BaSr2Cu (space group R-3m), (11-20) surface, 8.7 Å film / PBEsol / computed band-gap energy 0.00 eV
Mg$_2$CaS$_3$ (space group P$\bar{3}$m1), (10$\bar{1}$0) surface, thickness t = 9.8 Å / revTPSS / computed band-gap energy 1.03 eV
Ag5Al (space group Cmmm), (010) surface, 12.1 Å film / r2SCAN+D4 / computed band-gap energy 0.00 eV
ZnNaKSe$_2$ (space group C2/c), (001) surface, thickness t = 5.4 Å / HSE12s / computed band-gap energy 2.85 eV
VGeO$_4$ (space group I4$_1$md), (110) surface, thickness t = 6.6 Å / PBEsol / computed band-gap energy 0.00 eV
RbCsBr$_2$F$_2$ (space group I4mm) / MS0 / computed band-gap energy 3.17 eV
Co$_2$Fe (space group P$\bar{3}$m1), (11$\bar{2}$0) surface, thickness t = 7.9 Å / PBEsol / computed band-gap energy 0.00 eV
Pd3Au4 (space group Immm), (010) surface, 5.9 Å film / MS0 / computed band-gap energy 0.00 eV
WHfS$_4$ (space group P2$_1$), (100) surface, thickness t = 5.6 Å / HSE03 / computed band-gap energy 0.00 eV
ScSe (space group P-6m2), (11-20) surface, 9.0 Å film / HSE06 / computed band-gap energy 0.00 eV
CoRuY$_2$, thin (110)-oriented layer, around 7 angstroms thick, outermost cobalt swapped out for platinum / HSE06 / computed band-gap energy 0.00 eV
ordered Cd$_{0.25}$Hg$_{0.75}$Te (space group R3m), (11$\bar{2}$0) surface, thickness t = 11.5 Å / HSE06 / computed band-gap energy 1.19 eV